Simulation summary

CuNiIrS4 (Imma, orthorhombic), cobalt on the nickel site, 1 of 4 replaced by r²SCAN => substitution energy -0.2 eV
CeAg2In (Fm-3m), Pb substituting for In, 1 in 8 by r²SCAN (remark: doubtful: it includes the strain energy of another functional's geometry) => substitution energy 1.0 eV